Te1 Zn1 (space group F-43m, no. 216), germanium replacing zinc
functional: DD-RSH-CAM
nearest-neighbour Ge–Te distance, charge state +2: 2.60 angstrom
germanium displacement from the lattice site in the +2 charge state: 0.02 angstrom
nearest-neighbour Ge–Te distance, charge state +1: 2.70 angstrom
germanium displacement from the lattice site in the +1 charge state: 0.04 angstrom
nearest-neighbour Ge–Te distance, charge state 0: 2.77 angstrom
germanium displacement from the lattice site in the 0 charge state: 0.43 angstrom